Calculated properties

Within harmonic transition-state theory on r²SCAN+rVV10//rev-vdW-DF2, the reaction MoCp2Cl2* → MoCpCl2* + (Cp)* on Mo(110) precovered with 11.4 H per nm² (1.75 nm² surface supercell) (remark: the same calculation in rev-vdW-DF2 missed its lab check on clean surfaces' barriers; any barrier to entering the layer is left out; DFT didn't follow the whole path; may be too fast, as any rise to the separated fragments isn't counted) is found to have a log10 of the unblocked reaction probability per gas-surface encounter at 300 °C (no blocking by the layer) of 0.0.
Within HSE06 on r²SCAN geometries, a Zn atom (bonded to 4 O; 2.28 Å from the defect) at an O vacancy holding one H (charge +1; as H on metal; the missing O was bonded to 5 Zn; nearest metals Zn at 1.9 Å, Zn at 2.3 Å, Zn at 2.3 Å, Zn at 2.4 Å and Zn at 2.7 Å) in gallium zinc oxide (amorphous, 1 Ga per 5 Zn) (remark: such values missed their lab check; a learned potential made the glass) is found to have an electric quadrupole interaction constant C_Q(⁶⁷Zn) of 14.6 MHz.
Within RPBE, diffusion of the pair of substitutional Cl and a vacancy on Si sites along the (131) twin boundary in C54 TiSi2 (axes ordered a < b < c) (remark: not checked against measurements) is found to have a defect segregation energy with respect to bulk TiSi₂ (negative = bound) of -1.33 eV.
Within r²SCAN, Rh interstitial migration in hexagonal Hf (space group P6₃/mmc, No. 194) is found to have a μ(Rh) at the transition state of 0 Bohr magnetons, a saddle-point relaxation volume of 19.2 Å3 and a minimum Rh-Hf distance at the transition state of 2.39 angstrom.
A freestanding (0001) thin film (t = 0.7 nm) of hexagonal Ti (space group P6₃/mmc, No. 194) (number of atomic layers N = 3) was studied in r²SCAN (remark: magnetic here, unlike the bulk, perhaps spuriously; functionals differ widely on its moments), where its density of states at the Fermi level equals 1.18 states/(eV atom).
A surface Hf atom (bonded to 6 O, and to N of the adsorbate; 1.5 Å below the adsorbate-free surface's top heavy atom) beside the adsorbed product of the step O-Ta(NtBu)(NEt2)2* + H2O → O-Ta(NtBu)(NEt2)(OH)* + HNEt2 (earlier: Ta(NtBu)(NEt2)3 binds at O-H and loses NEt2 as HNEt2) on surface-hydroxylated m-HfO₂(1̄11) (2.3 OH_t and 2.3 OH_br per nm²) (coverage = 0.76/nm2) was studied in r²SCAN on r²SCAN+rVV10 geometries (remark: the product may have lower forms), where its ground-state Bader charge of Hf equals 2.64 e and its Hf Bader charge (core-hole state, incl. hole charge) equals 2.75 e.
Within ωB97M-V without VV10//ωB97X-D3(BJ), gaseous Sc(OH)(OiPr)2 (name: hydroxodiisopropoxoscandium) (remark: not checked against measurements) is found to have a mean static electronic polarizability ⟨α⟩ of 18.4 Å3.
The reaction Zr(TMEDA)* + 4 F* → Zr vacancy + ZrF4(TMEDA)(g) (TMEDA = tetramethylethylenediamine) at a top Zr atom (originally bonded to 6 F) on a-ZrF₄ (surface unit cell of 1.39 nm²) was studied in rev-vdW-DF2//r²SCAN+rVV10 (remark: not checked against measurements; one site of one small amorphous model), where its ΔE_des of the etch product equals 2.77 eV.
Within PBEsol on HSE06 geometries, B on Si's site next to B on Si's site in 3C-SiC (space group F-43m) (3C polytype, charge -1, spin 1/2, about Cs symmetry, nucleus: Si with 4 C at 1.88 to 1.90 Å, 4.92 Å from the atom with the most spin, mean of 2 alike) is found to have a Voronoi spin population of the atom of 0.011 electrons.
Within r²SCAN+rVV10, the reaction Cl(g) → Cl(surface) on Ru(101̄0) slab, initially bare, with Cl surface coverage of 2.2 atoms per square nanometre (surface unit cell of 0.92 nm²) (remark: this method missed its lab check; its electronic state is in doubt; r2SCAN+rVV10's magnetism here may be an artefact) is found to have a ΔE_r averaged over coverage from 0 to this value of -4.14 eV.
Within HSE06, O at an interstitial site near the interface between (001)-oriented bixbyite In₂O₃ and an amorphous Al₂O₃ overlayer (5.0 Å from interface 1 in a-Al₂O₃, coordinated by 2 Al and 1 O in the 0 charge state and by 3 Al in the -2 charge state) (remark: one site in one model; its depth differs with its charge; this method missed its lab check) is found to have a U_eff (q = -1) of -0.88 eV.
Within harmonic transition-state theory on RPBE//rev-vdW-DF2, the elementary step CF₃C(O)CCO* + * → CC(CF₃)O* + CO* on Rh(100) is found to have a log10(k_f/s⁻¹) at 200 °C of 7.9, a log10(k_f/s⁻¹) at 300 °C of 8.9, a log10(k_f/s⁻¹) at 400 °C of 9.5 and a common logarithm of the rate constant of the back reaction in s⁻¹ per site, at 300 °C and unit coverages of -0.9.
The Cr-In pair (Crᵢ–In(Si)) in diamond cubic Si (charge 0, spin 5/2, about C3v symmetry, nucleus: Si with 3 Si at 2.33 to 2.37 Å, 1 In at 2.60 Å and 1 Cr at 2.81 Å, 2.81 Å from the atom with the most spin, mean of 3 alike) was studied in r²SCAN on HSE06 geometries (remark: the isotropic part lacks core polarization), where its A_iso(²⁹Si) equals -0.46 MHz and its ²⁹Si dipolar hyperfine coupling T (A∥ = a_iso + 2T) equals -1.64 MHz.
Within LC-ωPBE-D3(BJ)/SMD//B3LYP-D4, the aqueous cleavage of the Hf-N bond of HfF3-NH2 (a cluster model of the oxidised surface of a nitride of Hf) by water (3 further explicit waters, in pure water, hydrolysis) (remark: this method missed its lab check; the change with temperature is unreliable; the metal has fewer neighbors than in many solids, so may react far more easily than its film; the metal may hold too few waters; ωB97M-V's barriers on metals are below measured ones) is found to have a log10 of the Eyring rate constant per bond (s⁻¹) in pure water at 80 °C of 5.4 and a log10 of the Eyring rate constant per bond (s⁻¹) in pure water at 160 °C of 6.8.
A C atom (in C9H21O3Ti; bonded to 3 H and C; one of 6 alike) of the adsorbed product of the step O-H* + Ti(OiPr)4 → O-Ti(OiPr)3* + iPrOH on a-Ta₂O₅ functionalized with OH at 4.7 groups/nm² (coverage = 0.79/nm2) was studied in r²SCAN+rVV10 (remark: one small patch, and a learned potential made the glass; the surface is metastable, as it has a lower form; the product may have lower forms), where its internuclear distance of the carbon-hydrogen bond equals 1.09 angstrom, its C–C bond length equals 1.52 angstrom and its perpendicular height above the outermost heavy atom of the adsorbate-free substrate equals 1.7 angstrom.
Within rev-vdW-DF2//r²SCAN+rVV10, the reaction Al* + 3 F* + 2 NMe3(g) → Al vacancy + AlF3(NMe3)2(g) at a top Al atom (originally bonded to 3 F and 3 O) on fluorinated α-Al₂O₃(0001) with 10.2 F/nm² (reconstructed surface, 1.37 nm² cell) (remark: not checked against measurements; the surface has many rebuilt forms, and lower ones may exist) is found to have an overall ΔE per removed atom of 1.27 eV.
Within RPBE//rev-vdW-DF2, AlHI₂* on Al/Cu-terminated η2-CuAl(001), Miller indices in the b < c < a setting (remark: the same calculation in rev-vdW-DF2 missed its lab check) is found to have an E_ad (negative = bound) of -1.50 eV and a formation energy w.r.t. Al(s) + HI(g) + H₂(g) of -2.94 eV.
An O atom (bonded to 2 Ga and 1 Zn; 2.86 Å from the defect) at interstitial H (charge -1; as H on metal; nearest metals Zn at 1.6 Å, Zn at 1.7 Å, Ga at 3.2 Å, Ga at 3.2 Å and Ga at 3.5 Å) in amorphous Ga-Zn oxide (Ga:Zn = 1:1) was studied in LAK on r²SCAN geometries (remark: such values missed their lab check; a learned potential made the glass; usually not the lowest form at this charge; includes a lasting rearrangement of the glass), where its C_Q (e²qQ/h) of ¹⁷O equals 5.34 MHz.
TaAl3 (space group I4/mmm) (D022 structure, under a constant hydrostatic pressure of 8 GPa, in tension along [001], other stresses relaxed, stress and strain counted from the hydrostatic state) was studied in r²SCAN, where its tensile stress (true) at 1% extension equals 3.21 GPa, its tensile stress (true) at 2.5% extension equals 7.82 GPa, its tensile stress (true) at 5% extension equals 14.9 GPa, its tensile stress (true) at 7.5% extension equals 21.3 GPa, its tensile stress (true) at 10% extension equals 26.8 GPa and its tensile stress (true) at 12.5% extension equals 31.3 GPa.
Within HSE06 on r²SCAN geometries, an O atom (bonded to 2 Ga; 3.30 Å from the defect) at an O vacancy holding one H (charge +1; as H on metal; the missing O was bonded to 3 Ga; nearest metals Ga at 1.9 Å, Ga at 2.3 Å, Ga at 2.7 Å, Ga at 2.9 Å and Ga at 2.9 Å) in indium gallium oxide (amorphous, 1 In per 2 Ga) (remark: such values missed their lab check; a learned potential made the glass) is found to have a C_Q (e²qQ/h) of ¹⁷O of -7.27 MHz.
The Mn-Be pair (Mn(Ga)–Be(Ga)) in wurtzite GaN (space group P6₃mc, No. 186) (charge +1, spin 1, about Cs symmetry, nucleus: Mn with 4 N at 1.72 to 1.84 Å, part of the defect and with the most spin) was studied in HSE06 (remark: transition-metal guests' couplings missed their lab check; the orbital term is left out, and may be large), where its ⁵⁵Mn Fermi contact parameter equals -78.5 MHz and its ⁵⁵Mn dipolar HFC constant (A∥ − A_iso)/2 equals -26.4 MHz.
Within binary-encounter-Bethe (BEB) theory on G0W0 levels//ωB97X-D3(BJ), gaseous RuO2Cl2 (name: dichlorodioxoruthenium) (remark: not checked against measurements) is found to have a maximum total electron-impact ionization cross section of 14.0 Å² and an electron energy E_max at peak ionization cross section of 81 eV.
a short-circuited TiN(111)/Hf₀.₅Zr₀.₅O₂(001)/TiN(111) capacitor with a polar Pca2_1 film and N-terminated electrodes (8 cation planes thick, ordered alloy, rock-salt TiN strained to fit the film, abrupt single-domain model, polarization counted from cubic fluorite, with 1/2 O added and 1/2 H added for each outermost cation at its top interface, polarized away from the top interface, at the interface that the polarization points away from) was studied in r²SCAN+rVV10 (remark: not checked against measurements; an electrode reconstructed; the film reconstructed here), where its maximum protrusion of film oxygen beyond the film's outermost cations equals 1.42 angstrom.
Sr+Mo co-substituted HfO₂ with the tetragonal P42/nmc structure (cation-site fractions: 6.25% Sr, 6.25% Mo) (cell and ions relaxed to zero stress, single Hf₂₈Sr₂Mo₂O₆₄ SQS cell) was studied in LDA (remark: not checked against measurements; the tetragonal cell is distorted, and is tetragonal only on average), where its average ion-clamped dielectric constant ε_∞ equals 5.31.
Within transition-state theory with Eckart tunneling on r²SCAN-D4//ωB97X-D3(BJ), the gas-phase protolysis MoHCp(CO)3 + HCl → MoCpCl(CO)3 + H2 (remark: the same calculation in ωB97M-V missed its lab check on rates) is found to have a base-10 logarithm of the limiting high-pressure rate constant k_∞ in cm³ molecule⁻¹ s⁻¹ at 100 °C of -32.0, a base-10 logarithm of the limiting high-pressure rate constant k_∞ in cm³ molecule⁻¹ s⁻¹ at 200 °C of -27.9, a base-10 logarithm of the limiting high-pressure rate constant k_∞ in cm³ molecule⁻¹ s⁻¹ at 300 °C of -25.2 and a base-10 logarithm of the limiting high-pressure rate constant k_∞ in cm³ molecule⁻¹ s⁻¹ at 400 °C of -23.3.
the elementary step SiCl₂CH₃* → CH₃* + SiCl₂* over (Ni,Si)-terminated NiSi(010) indexed with b < a < c was studied in rev-vdW-DF2 (remark: not checked against measurements), where its ΔE of reaction with adsorbates at infinite separation equals -0.51 eV.
F on O's site in amorphous In-Ga oxide (In:Ga = 1:5) (at an O site originally bonded to Ga at 1.89 Å, Ga at 1.93 Å, Ga at 2.06 Å, Ga at 2.28 Å) was studied in HSE06 (relaxed in HSE06) (remark: a learned potential made the glass; not checked against measurements; one site in one model; includes a lasting rearrangement of the glass), where its Fermi level, counted upwards from the conduction band minimum, at which the ion takes two electrons and parts into a neutral O vacancy and a distant ion (charge +1) equals 0.57 eV.
Within r²SCAN, the Y-Ta pair (Y(Hf)–Ta(Hf)) in ordered Hf₀.₅Zr₀.₅O₂ (space group Pc, No. 7) (polar orthorhombic phase, alternating Hf/Zr (001) layers, charge state 0) (remark: such values missed their lab check) is found to have a ΔE_B(O 1s) w.r.t. perfect bulk (initial-state approx., 1 atom, 0.9 Å from defect center) of 0.47 eV, a ΔE_B(O 1s) w.r.t. perfect bulk (initial-state approx., 1 atom, 2.1 Å from defect center) of -0.22 eV, a ΔE_B(O 1s) w.r.t. perfect bulk (initial-state approx., 1 atom, 2.4 Å from defect center) of -0.31 eV, a ΔE_B(O 1s) w.r.t. perfect bulk (initial-state approx., 1 atom, 2.5 Å from defect center) of 0.29 eV, an initial-state O 1s core-level binding-energy shift relative to the perfect crystal (single atom 2.6 Å from the defect center, lower value of the 2 inequivalent sites at that distance) of 0.09 eV and an initial-state ΔE_B(O 1s) w.r.t. perfect crystal (one atom at r = 2.6 Å from defect center, higher-valued of 2 site types at this r) of 0.33 eV.
Within BEEF-vdW on rev-vdW-DF2 geometries, an ordered monolayer of the thiol C10H5F17S (R-SH → RS* + ½ H2, R = 1H,1H,2H,2H-perfluorodecyl) on bare Al(111) (2.9 molecules per nm², 1 per cell) (remark: not checked against measurements; a thicker slab binds a little more weakly) is found to have a ΔE_rxn per molecule (vs uncoated surface + gas, negative if favourable) of -1.68 eV.
Within HSE06 ΔSCF on r²SCAN geometries, a hydroxyl's O at interstitial H (charge +1) in amorphous In-Ga-Zn oxide (In:Ga:Zn = 1:1:2) (remark: a learned potential made the glass; some sites include a lasting rearrangement of the glass) is found to have a 1σ spread of the O 1s core-level binding-energy shift over 34 sites of 0.42 eV.
O on N's site next to a vacancy of B in h-BN (space group P63/mmc) (at the measured lattice, charge -1, spin 1/2, about C2v symmetry, nucleus: B with 3 N at 1.39 to 1.47 Å, 1.39 Å from the atom with the most spin, mean of 2 alike) was studied in r²SCAN on HSE06 geometries, where its ¹¹B quadrupolar coupling constant C_Q equals 3.64 MHz and its Voronoi spin population of the atom equals -0.006 electrons.
Within r²SCAN with half a core hole, an O atom (of a hydroxyl; neighbours Zn at 1.91 Å (which has 4 O), Zn at 1.96 Å (4 O); H at 0.984 Å; 0.98 Å from the defect) at interstitial H (charge +1; as a hydroxyl; nearest metals Zn at 2.3 Å, Zn at 2.4 Å, Ga at 2.5 Å, Zn at 2.8 Å and Zn at 3.0 Å) in gallium zinc oxide (amorphous, 1 Ga per 2 Zn) (spectral broadening 1 eV, measured ZnO peak used as the energy calibration standard) (remark: such values missed their lab check; a learned potential made the glass) is found to have a photon energy at which the O K-edge absorption cross section first reaches 0.25 Mb of 533.64 eV, an O K-edge XAS centroid (528–548 eV) of 540.29 eV, an O K-edge XAS peak position (1st of 2 peaks) of 537.1 eV and an absorption peak position E_peak at the O K edge (peak 2 of 2) of 540.9 eV.